Formula  System  Functional  Remark  log10 of an upper bound on the high-pressure rate constant in s⁻¹ at 200 °C  log10 of an upper bound on the high-pressure rate constant in s⁻¹ at 300 °C  log10 of an upper bound on the high-pressure rate constant in s⁻¹ at 400 °C
the gas-phase reaction Si(NC4H8)(OMe)3 → Si(OMe)3 + NC4H8  NC4H8: pyrrolidino  a collision-limit estimate on ωB97M(2)//PBE0-D3(BJ)  not checked against measurements  -27.3  -19.0  -13.2
the gas-phase reaction [Be(OiPr)2]2 → 2 Be(OiPr)2  -  a collision-limit estimate on CCSD(T)//PBE0-D3(BJ)  not checked against measurements  -5.6  -0.8  2.6
the gas-phase reaction SiH3(OSiH3) → SiH3 + OSiH3  -  a collision-limit estimate on ωB97M(2)//PBE0-D3(BJ)  not checked against measurements  -41.0  -30.6  -23.3
the gas-phase reaction RhCp(CO)(PH3) → RhCp(CO) + PH3  -  a collision-limit estimate on r2SCAN-D4//PBE0-D3(BJ)  not checked against measurements; the program warned about an electronic state; a ground state's spin is unsure  -4.8  -0.8  1.9
gas-phase reaction Hf(NH2)3(NMe2) → Hf(NH2)2(NMe2) + NH2  -  a collision-limit estimate on ωB97M(2)//PBE0-D3(BJ)  not checked against measurements; a structure keeps a stray imaginary mode  -30.7  -22.2  -16.3
gas-phase reaction MnCl3 → MnCl2 + Cl  -  a collision-limit estimate on ωB97M(2)//PBE0-D3(BJ)  not checked against measurements  -3.5  -0.2  2.1
gas-phase reaction BeI2 → BeI + I  -  a collision-limit estimate on CCSD(T)//PBE0-D3(BJ)  not checked against measurements  -26.1  -18.7  -13.5
the gas-phase reaction [Zr(SH)4]2 → 2 Zr(SH)4  -  a collision-limit estimate on PBE0-D3(BJ)  not checked against measurements  4.4  7.2  9.1
gas-phase reaction [LuEt3]2 → 2 LuEt3  -  a collision-limit estimate on ωB97M(2)//PBE0-D3(BJ)  not checked against measurements  -5.9  -1.5  1.7
the gas-phase reaction Ru(iPr-amd)2(CO)2 → Ru(iPr-amd)2(CO) + CO  iPr-amd: N,N'-diisopropylacetamidinato  a collision-limit estimate on ωB97M(2)//PBE0-D3(BJ)  not checked against measurements  -2.8  1.0  3.6
the gas-phase reaction InMeF2 → InMeF + F  -  a collision-limit estimate on r2SCAN-D4//PBE0-D3(BJ)  not checked against measurements  -32.7  -23.9  -17.7
gas-phase reaction GeMe3F → GeMe3 + F  -  a collision-limit estimate on CCSD(T)//PBE0-D3(BJ)  not checked against measurements  -44.5  -33.7  -26.2